Calculated properties

Task: estimate the optB88-vdW result for wurtzite-derived zinc silicon nitride (uniaxial [100] strain of +1%).
Answer: hole effective mass (harmonic mean over directions) 1.191 m_e, strain energy per atom 0.954 meV per atom and longitudinal stress in uniaxial tension (+) or compression (−) 2.933 GPa

Q: What does RPBE give for Li2TaSbO6 (space group No. 146) ((11-20) plane strained biaxially by +1.2%) (remark: doubtful)?
A: The hole effective mass (harmonic mean over directions) is 2.342 m_e.

Task: estimate the DFT (LDA) result for cadmium aluminate (CdAl2O4) (space group No. 227) (fixed ZnAl2O4 cell) (remark: doubtful).
Answer: hole effective mass (harmonic mean over directions) 0.756 m_e

Task: estimate the DFT-PBEsol result for Sc2AlN3 (space group No. 71) ((001) plane strained biaxially by +3%).
Answer: hole effective mass (harmonic mean over directions) 0.426 m_e, strain energy per atom 27.39 meV per atom and mean in-plane normal stress in the tension-positive convention 13.78 GPa

Task: estimate the PBE+D3 result for ordered In0.75Ga0.25Se0.75S0.25 (space group No. 156) ((0001) plane strained biaxially by -1.5%).
Answer: hole effective mass (harmonic mean over directions) 0.218 m_e

Task: estimate the DFT (LDA) result for WMoSe2Te2 (space group P3m1) (+1.5% biaxial strain in the (0001) plane).
Answer: hole effective mass (harmonic mean over directions) 0.920 m_e

Task: estimate the DFT-PBE result for LiGaSTe (space group No. 39) (remark: doubtful).
Answer: hole effective mass (harmonic mean over directions) 0.807 m_e

Task: estimate the DFT (LDA) result for WMoSe3Te (space group P3m1) (-3.6% biaxial strain in the (0001) plane, other dimensions held).
Answer: hole effective mass (harmonic mean over directions) 2.370 m_e

Task: estimate the DFT-PBEsol result for ordered CdS0.5Se0.5 (space group No. 24) ((001) plane strained biaxially by -1%).
Answer: hole effective mass (harmonic mean over directions) 0.210 m_e, strain energy per atom 0.891 meV per atom and mean in-plane normal stress in the tension-positive convention -0.465 GPa

Q: What does DFT-r2SCAN give for ordered KTa0.5Nb0.5O3 (space group No. 99) (remark: doubtful)?
A: The hole effective mass (harmonic mean over directions) is 1.496 m_e.

Q: What does r2SCAN+rVV10 give for SnMgS2 (space group I4mm)?
A: The hole effective mass (harmonic mean over directions) is 0.342 m_e.

Q: What does DFT-PBEsol give for Ba2SrTi3O9 (space group P-3m1) (remark: doubtful)?
A: The hole effective mass (harmonic mean over directions) is 1.140 m_e.

Task: estimate the DFT-PBEsol result for CsBrF (space group No. 139) (remark: doubtful).
Answer: hole effective mass (harmonic mean over directions) 2.744 m_e

Q: What does PBE+D3(BJ) give for Sn3PtS6Se2 (space group Cm) (at 3 GPa)?
A: The hole effective mass (harmonic mean over directions) is 0.496 m_e.

Q: What does DFT (LDA) give for OsSbS (space group No. 14) (uniaxial [100] strain of +1.5%)?
A: The hole effective mass (harmonic mean over directions) is 0.557 m_e.

Q: What does WC give for Ruddlesden-Popper Sr2ZrO4 (uniaxial [001] strain of -2.4%)?
A: The hole effective mass (harmonic mean over directions) is 1.465 m_e, the strain energy per atom is 6.082 meV per atom and the longitudinal stress in uniaxial tension (+) or compression (−) is -5.364 GPa.

Task: estimate the vdW-DF-cx result for Pb2HfSnO6 (space group Pmm2) (remark: doubtful).
Answer: hole effective mass (harmonic mean over directions) 0.689 m_e

Q: What does PBE+D3+SOC give for KSrCl3 (space group P4/mbm) (remark: doubtful)?
A: The hole effective mass (harmonic mean over directions) is 1.820 m_e.

Q: What does DFT-PBEsol give for InGaAlP3 (space group No. 156) (+2.25% biaxial strain in (11-20), no Poisson relaxation)?
A: The hole effective mass (harmonic mean over directions) is 0.240 m_e, the strain energy per atom is 12.23 meV per atom and the mean in-plane normal stress in the tension-positive convention is 3.870 GPa.

Task: estimate the DFT-PBEsol result for ordered MgGe0.5Si0.5O3 (space group No. 146).
Answer: hole effective mass (harmonic mean over directions) 2.215 m_e

Task: estimate the DFT (LDA) result for Sc2ZrN2S2 (space group No. 187).
Answer: hole effective mass (harmonic mean over directions) 0.222 m_e

Q: What does DFT-PBEsol give for Ca6ZrO8 (space group No. 225) (remark: doubtful)?
A: The hole effective mass (harmonic mean over directions) is 1.380 m_e.

Q: What does DFT (LDA) give for anatase-type zirconia (remark: doubtful)?
A: The hole effective mass (harmonic mean over directions) is 1.133 m_e.

Task: estimate the MS2 result for ordered LuGa0.5Al0.5O3 (space group No. 146) (remark: doubtful).
Answer: hole effective mass (harmonic mean over directions) 1.975 m_e

Task: estimate the revTPSS result for ordered In0.2Ga0.4Al0.4P (space group No. 44) (-3.6% biaxial strain in (010), no Poisson relaxation).
Answer: hole effective mass (harmonic mean over directions) 0.289 m_e

Task: estimate the PW91 result for zincite (zinc oxide) (uniaxial ε_[1-100] = +2%, ε_⊥ = 0).
Answer: hole effective mass (harmonic mean over directions) 0.459 m_e, strain energy per atom 2.696 meV per atom and longitudinal stress in uniaxial tension (+) or compression (−) 3.807 GPa
In the lab, unstrained ZnO (wurtzite, P63mc) shows a hole mass of 0.58 m_e.

Q: What does DFT-PBE give for BaZnOSe (space group Pm) (+3% biaxial strain in the (001) plane) (remark: doubtful)?
A: The hole effective mass (harmonic mean over directions) is 0.719 m_e and the strain energy per atom is 7.232 meV per atom.

Task: estimate the DFT-r2SCAN result for Ge2Ga2O5 (space group No. 164).
Answer: hole effective mass (harmonic mean over directions) 1.074 m_e

Q: What does PBE+D3 give for Mg3PAs (space group No. 25) (remark: doubtful)?
A: The hole effective mass (harmonic mean over directions) is 0.575 m_e.

Q: What does DFT-PBE give for silver plumbite (Ag2PbO2) (space group No. 15) ((001) plane strained biaxially by +3%) (remark: doubtful)?
A: The hole effective mass (harmonic mean over directions) is 1.047 m_e.

Task: estimate the PBE+D3(BJ) result for ordered Cs0.5Rb0.5PbCl3 (space group No. 123).
Answer: hole effective mass (harmonic mean over directions) 0.185 m_e

Task: estimate the DFT-PBEsol result for titanium dioxide-II (space group No. 60) (uniaxial [010] strain of +2%).
Answer: hole effective mass (harmonic mean over directions) 1.110 m_e, strain energy per atom 2.435 meV per atom and longitudinal stress in uniaxial tension (+) or compression (−) 4.016 GPa
Experimentally, unstrained TiO2 (anatase, I41/amd) has a hole mass of 0.8 m_e (298 K).